{"formula": "Sc3S2", "sg": "R-3m", "xc": "r2SCAN", "atomic volume [A^3/atom]": 19.6}
{"formula": "ScNb3O9", "sg": "C2/c", "xc": "r2SCAN", "net magnetic moment μ [Bohr magnetons per atom]": 0.00}
{"formula": "RhSbAs", "sg": "P2_1/c", "case": "pair: As Sb", "xc": "PET-MAD scaled to r²SCAN, in a cluster expansion on structures that the potential relaxed and DFT didn't", "remark": "or higher", "onset temperature of the fully disordered phase (DFT-scaled ML-potential cluster expansion) [K]": 4000}
{"formula": "Sr2AgGe2", "sg": "C2/m", "case": "neutral Sr vacancy, Sr-rich", "xc": "r2SCAN", "defect formation energy [eV]": 2.88}
{"formula": "L21 Ni2HfAl", "xc": "r2SCAN", "atomic volume [A^3/atom]": 13.8}
{"formula": "ordered Hf0.5Ti0.5C", "sg": "R-3m", "case": "phosphorus dissolved at low concentration", "xc": "r2SCAN", "P solution enthalpy [eV]": -0.45, "solution energy of P at the solubility limit [eV]": 1.19, "relaxation volume of the P solute [Å³]": 10.2}
{"formula": "ThHfN2", "sg": "R-3m", "xc": "r2SCAN", "calculated density [g/cc]": 12.95, "energy relative to the most stable decomposition products [meV atom⁻¹]": 22, "cohesive energy of the solid [eV per atom]": 7.27, "DOS at EF [per eV per atom]": 0.26}
{"formula": "Li2CuCoO4", "sg": "Imma", "xc": "r2SCAN", "calculated density [g/cc]": 5.05, "energy relative to the most stable decomposition products [meV atom⁻¹]": 10, "cohesive energy of the solid [eV per atom]": 4.40}
{"formula": "RbCdGeAs2", "sg": "P-1", "xc": "DD-r²SCANH with spin-orbit coupling", "Eg^dir − Eg (DD-r2SCANH) [eV]": 0.10}
{"formula": "fcc titanium", "xc": "r2SCAN", "remark": "the magnetic order is undecided", "highest magnetic moment on any atom [Bohr magnetons]": 0.37, "μ0M [T]": 0.00, "absolute spin polarisation at the Fermi level [%]": 0.00, "magnetic energy difference ΔE = E_other − EFM (lowest-energy other order) [meV per magnetic atom]": -1}
{"formula": "SbO(PO4)", "sg": "C2/c", "case": "(100) slab", "xc": "r2SCAN", "surface energy σ [J m⁻²]": 1.18}
{"formula": "Sr2FeIrO6(101)", "sg": "P-1", "xc": "r2SCAN", "surface energy σ [J m⁻²]": 1.31}
{"formula": "Sc3GaO6", "sg": "Ia-3", "xc": "HSE06", "calculated minimum direct band gap [eV]": 4.43}
{"formula": "ZnSnSbP", "sg": "I212121", "xc": "HSE06", "calculated band gap [eV]": 0.51}
{"formula": "LiSr2ReO6", "sg": "I4/m", "xc": "HSE06", "formation energy per atom [eV per atom]": -2.35}
{"formula": "Ba3AlP3", "sg": "Cmce", "xc": "r2SCAN", "bulk modulus [GPa]": 43}